Calculated properties

Compound; Symmetry; Case; Theory; Remark; Result
amorphous Ga-Zn oxide (Ga:Zn = 5:1); -; "O atom (bonded to 4 Ga; to 3 Ga without the defect; 3.12 Å from the defect) at an O vacancy (charge +2; the missing O was bonded to 3 Ga; nearest metals Ga at 1.8 Å, Ga at 2.4 Å, Ga at 2.6 Å, Ga at 2.9 Å and Ga at 3.3 Å)"; DFT-r2SCAN; "not checked against measurements; a learned potential made the glass; includes a lasting rearrangement of the glass; without the cell's charged background, about 0.2 eV higher per unit of positive charge; with the core hole its sign may differ"; "initial-state O 1s core-level shift (CLS) from the mean O binding energy in the defect-free film 1.31 eV; O 1s BE shift (initial state only, same atom, defective minus pristine) 0.54 eV"
zinc-blende SiGe; F-43m; Sn on Ge's site next to interstitial H, an ordered alloy, charge 0, spin 1/2, about C3v symmetry, nucleus: Si with 4 Ge at 2.40 to 2.41 Å and 1 H at 2.53 Å, 5.93 Å from the atom with the most spin, mean of 3 alike; DFT-HSE06; "this charge is never the stable one; sensitive to the k-mesh; the isotropic part lacks core polarization"; "²⁹Si A-tensor principal component of least magnitude 2.19 MHz; middle principal silicon-29 HFC value by magnitude 2.55 MHz; ²⁹Si HF tensor principal value Aii (largest in magnitude) -7.89 MHz"
low-cristobalite SiO2(101) functionalized with 2.4 Me3SiO and 2.4 OH per square nanometre; -; recoil ejection of Si(CH3)3 from the surface, Si(CH3)3 with 1 Si-O bond to the surface given a translational kick straight out along the normal, its Si starting 2.25 Å under the highest atom, in a 1.63 nm² cell at 0 K; DFT-r2SCAN; -; "initial length of the Si–O bond to the surface 1.66 Å; average length of the Si-C bonds within the group before the kick 1.86 Å; average length of the C-H bonds within the group before the kick 1.09 Å; net charge of the group from Bader analysis before the impulse 0.87 e; atoms-in-molecules (AIM) charge on the kicked Si before the impulse 2.89 e; mean Bader charge ⟨q_O⟩ of its bonding partners before the recoil -1.64 e"
amorphous oxide with a metal composition of In:Ga:Zn = 1:4:1; -; "O atom (bonded to 3 Ga; 2.52 Å from the defect) at interstitial H (charge -1; as H on metal; nearest metals Ga at 1.7 Å, Zn at 1.8 Å, Ga at 2.8 Å, Ga at 3.0 Å and Ga at 3.1 Å)"; HSE06 on r2SCAN geometries; "such values missed their lab check; a learned potential made the glass; usually not the lowest form at this charge"; ¹⁷O quadrupolar coupling constant C_Q 5.81 MHz
reaction Hf(cyclo[CCHCHCHCH])Cp(NH)Cl* → Hf(cyclo[CCHCHCHCH])(NH)Cl* + (Cp)* on Hf/N-terminated HfN(100); -; -; optB88-vdW//rev-vdW-DF2; this method puts whole depositions too far uphill; energy change of the surface reaction, each species adsorbed on its own -0.38 eV
indium gallium oxide (amorphous, 1 In per 5 Ga); -; "O atom (bonded to 3 Ga; 2.86 Å from the defect) at an O vacancy (charge +2; the missing O was bonded to 3 Ga; nearest metals Ga at 1.8 Å, Ga at 1.9 Å, Ga at 3.3 Å, Ga at 3.5 Å and Ga at 3.6 Å)"; DFT-r2SCAN; "not checked against measurements; a learned potential made the glass; includes a lasting rearrangement of the glass; without the cell's charged background, about 0.2 eV higher per unit of positive charge; with the core hole its sign may differ"; "initial-state O 1s core-level shift (CLS) from the mean O binding energy in the defect-free film 0.36 eV; O 1s BE shift (initial state only, same atom, defective minus pristine) 0.20 eV"
monoclinic hafnium oxide; P2_1/c; Zr–Mg defect pair (Zr_Hf–Mg_Hf), spin-1/2 center with charge -1 and roughly C1 symmetry; r2SCAN on HSE06 geometries; this charge is never the stable one; "integrated spin density summed over all Hf sites -0.03 electrons; integrated spin density summed over all Mg sites 0.00 electrons; integrated spin density summed over all O sites 1.04 electrons; integrated spin density summed over all Zr sites 0.00 electrons"
elementary step Al(C2H5)3Cl* → Al(C2H5)3* + Cl* on D0₂₃-type ZrAl3(110) with Al termination; -; -; RPBE//rev-vdW-DF2; "only an estimate, as no saddle converged; further bonds break past the saddle"; transition-state energy relative to the adsorbed reactant 0.30 eV